Computed values

Within r2SCAN meta-GGA, Hg5CdSe6 (space group P31m) is found to have a D_calc of 7.430 g cm⁻³, an average distance from each atom to its closest neighbor of 2.672 Å, a lattice constant a of 7.572 Å, a c lattice constant of 7.153 Å, an average distance from Cd to its 4 nearest neighbors of 2.663 Å and an average distance from Hg to its 4 nearest neighbors of 2.682 Å.